First-principles data

Formula  System  Method  Remark  Fraction of the band's vibrational character from the assigned motion [%]
hydrogen-terminated silicon (100)-(2×1) with one hydrogen atom at each end of every dimer  band of the antisymmetric deformation of CH3 bonded to C (2 modes per cell) at the reacting site after the step Si-H* + Si(nPr)(OMe)3 → Si-Si(nPr)(OMe)2* + MeOH, cell covering 1.2 square nanometres  r²SCAN+rVV10  the product may have lower forms  80
SiO2(101) (α-cristobalite, 4.9 single silanols/nm²)  band of the bend of OH bonded to Si (mixed with the Si-O stretch of OH bonded to Si; the lower in wavenumber of 2 such; 3 modes per cell) at the reacting site before the step O-H* + Si(nPr)Cl3 → O-SiCl3* + C3H8, cell covering 1.6 square nanometres  r²SCAN+rVV10  -  64
hydroxylated α-Al2O3(0001) surface with 15.3 bridging OH groups per nm²  band of the Al-O stretch of OH bonded to two Al (mixed with the motion of the slab's own bonds; one mode per cell) at the reacting site after the step O-H* + SiCl4 → O-SiCl3* + HCl, cell covering 1.4 square nanometres  r²SCAN+rVV10  the product may have lower forms; less sure, as it couples to atoms that were held  55
hydroxylated (-111) surface of monoclinic HfO2 with 2.3 terminal OH/nm² and 2.3 bridging OH/nm²  band of the Hf-O stretch of OH bonded to two Hf (mixed with the skeletal bend at Hf bonded to three Cl and three O; one mode per cell) at the reacting site after the step O-H* + HfCl4 → O-HfCl3* + HCl, cell covering 1.3 square nanometres  r²SCAN+rVV10  the product may have lower forms; less sure, as it couples to atoms that were held  44